DFT results

Q: What does r²SCAN give for V5Na3O14 (space group P31m, no. 157)?
A: The hole mass (in the ab plane) is 8.9 m_e and the hole mass (along c) is 19 m_e.

Task: estimate the r²SCAN result for Pt2IrBa6 (space group R-3, no. 148).
Answer: nearest neighbours (Ba–Ir) 3.07 Å and nearest neighbours (Ba–Pt) 3.14 Å

Task: estimate the r²SCAN+rVV10 shifted to the HSE06 gap result for Cs3Sb2Br3Cl6 (space group P-3m1, no. 164).
Answer: refractive index at long wavelengths 2.05, electronic permittivity 4.20, refractive index at 589 nm 2.22, birefringence at long wavelengths 0.023, birefringence at 589 nm 0.008 and Abbe number 6.3

Task: estimate the r²SCAN result for Al3Ho (space group R-3m, no. 166).
Answer: plasma frequency 4.28 eV, rms Fermi velocity 6.77 ×10⁵ m/s, resistivity times mean free path 19.0 ×10⁻¹⁶ Ω m², lowest plasma frequency 4.26 eV, highest plasma frequency 4.30 eV and resistivity times mean free path along best axis 18.8 ×10⁻¹⁶ Ω m²

Q: What does r²SCAN give for Zn5Eu (space group P6/mmm, no. 191)?
A: The colour CIELAB (L*) is 80, the colour CIELAB (a*) is 3, the colour CIELAB (b*) is -4 and the colour CIELAB (C*) is 5.

Q: What does r²SCAN give for AuIr2Ba6 (space group P-31m, no. 162)?
A: The width of hyperbolic range is 0.00 eV and the mean interband ε2 from 800 to 2500 nm is 14.

Q: What does r²SCAN+U give for NaCu2AmF8 (space group I422)?
A: The quadrupole coupling size (Cu) is 85.9 MHz, the highest NQR line (Cu) is 43.0 MHz, the field gradient Vzz (F) is 8.09 ×10²¹ V/m² and the field gradient's asymmetry (F) is 0.34.

Q: What does r²SCAN give for Ti7WN8 (space group Fm-3m)?
A: The nearest neighbours (Ti–N) is 2.10 Å and the nearest neighbours (W–N) is 2.15 Å.

Q: What does r²SCAN give for HfCu4Zn5 (space group P4/mmm)?
A: The states at the Fermi level per eV per atom of its element (Hf 5d) is 1.24, the states at the Fermi level per eV per atom of its element (Cu 3d) is 0.076 and the states at the Fermi level per eV per atom of its element (Zn 3d) is 0.011.

Q: What does r²SCAN give for UPd2Tl2S4 (space group C2/m, no. 12)?
A: The field gradient Vzz (Tl) is -16.6 ×10²¹ V/m² and the field gradient's asymmetry (Tl) is 0.12.

Q: What does r²SCAN give for praseodymium formate (space group R3m, no. 160) (remark: 4f levels left out)?
A: The gap slope with pressure is -13.9 meV/GPa, the calculated gap slope with log volume is 1.12 eV, the calculated least direct gap slope with log volume is 0.97 eV and the hydrostatic bulk modulus is 80.6 GPa.

Q: What does r²SCAN give for Ga4Cu3MgCa2 (space group P-4m2, no. 115)?
A: The electrons per atom (filled shells, Cu 3d) is 9.7, the band centre from the Fermi level (filled shells, Cu 3d) is -3.28 eV, the electrons per atom (filled shells, Ga 4s) is 1.4, the band centre from the Fermi level (filled shells, Ga 4s) is -6.27 eV, the electrons per atom (filled shells, Ga 4p) is 2.8 and the band centre from the Fermi level (filled shells, Ga 4p) is -2.40 eV.

Q: What does r²SCAN+U give for Ba2FeWO6 (space group Immm)?
A: The field gradient Vzz (Ba) is -1.08 ×10²¹ V/m², the field gradient's asymmetry (Ba) is 0.79, the quadrupole coupling size (Ba) is 6.14 MHz, the highest NQR line (Ba) is 3.37 MHz, the field gradient Vzz (Fe) is 18.7 ×10²¹ V/m² and the field gradient's asymmetry (Fe) is 0.15.

Task: estimate the r²SCAN+rVV10 result for Cd2CaSb2 (space group P-3m1, no. 164).
Answer: calculated band gap 0.56 eV

Task: estimate the r²SCAN result for Ru5VNb2 (space group Pbam, no. 55).
Answer: mean Bader basin volume (Nb) 12.1 Å³, mean Bader basin volume (V) 9.2 Å³ and mean Bader basin volume (Ru) 16.7 Å³

Q: What does r²SCAN give for Sn3Pt2NiY3 (space group P-62m, no. 189)?
A: The permittivity at 633 nm (ε1) is 0.36 and the permittivity at 633 nm (ε2) is 22.

Task: estimate the r²SCAN+SOC result for ZrCs2As2 (space group Ibam, no. 72).
Answer: valence spin splitting 0.00 meV, valence spin splitting coefficient α 0.00 eV Å, conduction spin splitting 0.00 meV and conduction spin splitting coefficient α 0.00 eV Å

Task: estimate the r²SCAN result for Ni5Sb (space group Cmme, no. 67).
Answer: formation energy -0.03 eV/atom

Q: What does r²SCAN give for Mg3K2O4 (space group C2/c, no. 15)?
A: The formation energy is -2.34 eV/atom.

Q: What does r²SCAN+rVV10 give for CH7N7O4 (space group Pc, no. 7)?
A: The nearest neighbours (H–N) is 1.01 Å, the nearest neighbours (O–N) is 1.22 Å, the nearest neighbours (C–N) is 1.32 Å and the nearest neighbours (N–N) is 1.36 Å.

Task: estimate the r²SCAN+rVV10 result for C5H12ClGaO (space group P21/c, no. 14).
Answer: distance to the next valence band 0.00 eV

Q: What does r²SCAN give for LaNi4As2 (space group R-3m)?
A: The volume is 15.2 Å³/atom.

Q: What does HSE06 give for Ra4RbF10 (space group I4/mmm, no. 139)?
A: The calculated band gap is 0.00 eV.

Q: What does r²SCAN+U+rVV10 give for Co2MgCl6 (space group C2/m, no. 12)?
A: The nearest neighbours (Co–Cl) is 2.25 Å and the nearest neighbours (Mg–Cl) is 2.43 Å.